DFT results

Q: What does r2SCAN+rVV10 give for arsenic-substituted GaN in the wurtzite structure at an anion-site concentration of 8.33% (σ = 0, Ga48N44As4 cell, uniform +P → layered hexagonal → −P switching)?
A: The mean anion–cation relative displacement is 1.303 Å and the effective charge of an anion over its travel is -2.95 e.

Task: estimate the r2SCAN+rVV10 result for wurtzite AlN with Lu on 16.7% of the cation sites ((0001) film at +2% biaxial strain, one quasi-random Al40Lu8N48 cell, uniform polarization reversal through the layered hexagonal structure).
Answer: mean anion–cation relative displacement 1.046 Å and effective charge of an anion over its travel -3.04 e

Task: estimate the r2SCAN+rVV10 result for Pca2_1 ZrO2:(Al,Sc) with 3.12% Al and 3.12% Sc on the cation sublattice and 1.56% charge-compensating V_O on the O sublattice (0 GPa, one Zr30AlScO63 quasirandom supercell, spatially uniform +P to −P switching, tetragonal pathway).
Answer: mean anion–cation relative displacement 0.503 Å and effective charge of an anion over its travel -1.98 e

Task: estimate the r2SCAN+rVV10 result for Pca2_1 ZrO2:(Al,Y) with 3.12% Al and 3.12% Y on the cation sublattice and 1.56% charge-compensating V_O on the O sublattice (no applied stress, Zr30AlYO63 quasirandom supercell (one configuration), homogeneous reversal via polar-spacer layer interchange).
Answer: mean anion–cation relative displacement 0.489 Å and effective charge of an anion over its travel -1.96 e

Task: estimate the r2SCAN+rVV10 result for Pca2₁ ZrO2 with 6.25% Sc on cation sites, compensated by vacancies on 1.56% of O sites ((111) film, +1% biaxial strain, Zr30Sc2O63 SQS cell, homogeneous polarization switching via the tetragonal phase).
Answer: mean anion–cation relative displacement 0.520 Å and effective charge of an anion over its travel -1.97 e

Q: What does r2SCAN+rVV10 give for cation-codoped polar orthorhombic Hf0.5Zr0.5O2 containing La (12.5% of cation sites) and Ta (12.5% of cation sites) (no applied stress, Hf12Zr12La4Ta4O64 quasirandom supercell (one configuration), homogeneous reversal via polar-spacer layer interchange) (remark: the polar phase is strongly distorted)?
A: The mean anion–cation relative displacement is 0.444 Å and the effective charge of an anion over its travel is -1.97 e.

Task: estimate the r2SCAN+rVV10 result for Pca2₁ Hf0.5Zr0.5O2 with 6.25% Al on cation sites, compensated by vacancies on 1.56% of O sites ((001) film, -2% biaxial strain, Hf15Zr15Al2O63 SQS cell, homogeneous polarization switching via the tetragonal phase).
Answer: mean anion–cation relative displacement 0.516 Å and effective charge of an anion over its travel -2.04 e

Q: What does r2SCAN+rVV10 give for polar o-HfO2 with 25% of the cations replaced by Sn (no applied stress, Hf24Sn8O64 quasirandom supercell (one configuration), homogeneous reversal via polar-spacer layer interchange)?
A: The mean anion–cation relative displacement is 0.462 Å and the effective charge of an anion over its travel is -1.88 e.

Task: estimate the r2SCAN+rVV10 result for the polar Pca2₁ phase of HfO2 with 3.12 cat.% V and N on 1.56% of anion sites (no applied stress, Hf31VO63N quasirandom supercell (one configuration), homogeneous reversal via polar-spacer layer interchange).
Answer: mean anion–cation relative displacement 0.546 Å and effective charge of an anion over its travel -1.94 e

Q: What does r2SCAN+rVV10 give for Pca2₁ Hf0.5Zr0.5O2 with 6.25% Sc on cation sites, compensated by vacancies on 1.56% of O sites ((001) thin film, in-plane biaxial strain -3%, one Hf15Zr15Sc2O63 quasirandom supercell, homogeneous ferroelectric switching along the polar/spacer layer-exchange path)?
A: The mean anion–cation relative displacement is 0.577 Å and the effective charge of an anion over its travel is -2.07 e.

Task: estimate the r2SCAN+rVV10 result for polar o-Hf0.5Zr0.5O2 with 3.12% of the cations replaced by Si (σ = 0, Zr16Hf15SiO64 SQS (one configuration), homogeneous P reversal through Pbcm, O anions traversing the metal planes).
Answer: mean anion–cation relative displacement 0.731 Å and effective charge of an anion over its travel -2.04 e

Task: estimate the r2SCAN+rVV10 result for polar o-HfO2 with 6.25% of the cations replaced by Ti ((001) film, -2% biaxial strain, Hf30Ti2O64 SQS cell, homogeneous polarization switching via Pbcm with O crossing the cation planes).
Answer: mean anion–cation relative displacement 0.669 Å and effective charge of an anion over its travel -1.98 e